| Compound | Symmetry | Theory | Formation energy [eV per atom] |
|---|---|---|---|
| Zn8TeSe7 | F-43m | r2SCAN | -0.8 |
| V2Re2C | P-3m1, #164 | r2SCAN | -0.3 |
| Hf3In | Pm-3m | r2SCAN | -0.2 |
| NiTi2Te4 | C2/m, #12 | r2SCAN | -0.6 |
| Ta3V2Cr4 | Imma, #74 | PBEsol | -0.2 |
| Y3Pa4C10 | C2/m, #12 | r2SCAN | -0.4 |
| BeGa5SiBAs8 | P-42m, #111 | r2SCAN | -0.3 |
| Ca4Bi2O9 | R32, #155 | r2SCAN | -2.2 |
| ZnCr3O4 | Cm, #8 | r2SCAN | -1.5 |
| YHf2Ga9 | P4/mmm | r2SCAN | -0.4 |
| Mg2Zn2InNS4 | Pca21, #29 | r2SCAN | -1.0 |
| PbHf2O6 | P42/mnm, #136 | r2SCAN | -2.8 |